Calculations on the band of the antisymmetric B-O stretch of OH bonded to B (one mode per cell) at the reacting site before the step B-O-H* + HfCl4 → B-O-HfCl3* + HCl (earlier: BCl3 binds at O-H and loses Cl as HCl, then H2O replaces the grafted group's Cl with OH, releasing HCl (twice)) on α-cristobalite SiO2(101) surface with 4.9 single silanol groups per nm² (1.6 nm² surface cell) with r2SCAN+rVV10 (remark: such values missed their lab check in r2SCAN+rVV10) yield a harmonic normal-mode frequency of 1368 1/cm and a harmonic vibrational frequency upon H-to-D isotopic substitution of 1354 1/cm. Calculations on the band of the umbrella of CH3 bonded to N (mixed with the antisymmetric deformation of CH3 bonded to N; 7 modes per cell) at the reacting site after the step Ti(NMe2)4 → Ti(NMe2)3* + NMe2* on Ru(0001) (clean) (1.0 nm² surface cell) with PBEsol (remark: such values missed their lab check in r2SCAN+rVV10; the product may have lower forms) yield an ω_harm (intensity-weighted mean) of 1361 1/cm. With r2SCAN+rVV10, we obtain for the band of the rock of CH3 bonded to Si (2 modes per cell) at the reacting site after the step SiH3CH3(g) → SiH3* + CH3* (at the two atoms of one dimer (bare Si and bare Ge)) on Si(001)-(2×1):H surface (termination intact outside the sites involved) (2.4 nm² surface cell) (remark: the product may have lower forms) an ω_harm (intensity-weighted mean) of 782 1/cm and a harmonic vibrational frequency upon H-to-D isotopic substitution of 610 1/cm. Calculations on the band of the Si-N stretch of NH2 bonded to Hf and Si (4 modes per cell) at the reacting site after the step N-H* + Hf(OMe)4 → N-Hf(OMe)3* + MeOH on β-Si3N4(0001) covered with NH2 (6.0 nm⁻²) and NH (6.0 nm⁻²) (1.5 nm² surface cell) with PBEsol (remark: such values missed their lab check in r2SCAN+rVV10; the product may have lower forms) yield an ω_harm (intensity-weighted mean) of 805 1/cm. With r2SCAN+rVV10, we obtain for the band of the Al-O stretch of OH bonded to two Al (mixed with the bend of OH bonded to two Al; 2 modes per cell) at the reacting site after the step Ru(dmbd)(CO)3 → Ru(dmbd)(CO)2* + CO (dmbd = 2,3-dimethylbutadiene) on hydroxylated α-Al2O3(0001) (15.3 bridging OH/nm²) (1.4 nm² surface cell) (remark: such values missed their lab check in r2SCAN+rVV10; the product may have lower forms; less sure, as it couples to atoms that were held) an ω_harm (intensity-weighted mean) of 655 1/cm. Calculations on the band of the bend of SiH bonded to three C (8 modes per cell) at the reacting site after the step Si-H* + Hf(NMe2)4 → Si-Hf(NMe2)3* + HNMe2 on 4H-SiC(0001), with one H on each top Si atom (1.0 nm² cell) with PBEsol (remark: the product may have lower forms; less sure, as it couples to atoms that were held) yield an ω_harm (intensity-weighted mean) of 729 1/cm. Calculations on the band of the antisymmetric N-H stretch of weakly hydrogen-bonded NH2 bonded to Ga and Hf (one mode per cell) at the reacting site after the step N-H* + HfCl4 → N-HfCl3* + HCl on NH2/H-terminated GaN(10-10) (one NH2 on each surface Ga, one H on each surface N) (1.0 nm² surface cell) with r2SCAN+rVV10 (remark: the product may have lower forms) yield a harmonic normal-mode frequency of 3474 1/cm and a harmonic vibrational frequency upon H-to-D isotopic substitution of 2556 1/cm. Calculations on the band of the C-C stretch of CH3 bonded to C (the lower in wavenumber of 2 such; 2 modes per cell) at the reacting site before the step O-SiH2(NEt2)* + H2O → O-SiH2(OH)* + HNEt2 (earlier: SiH2(NEt2)2 binds at O-H and loses NEt2 as HNEt2) on amorphous InGaZnO4 surface carrying 6.9 × 10¹⁴ OH/cm² (1.2 nm² surface cell) with PBEsol (remark: such values missed their lab check in r2SCAN+rVV10; one small patch, and a learned potential made the glass) yield an ω_harm (intensity-weighted mean) of 906 1/cm.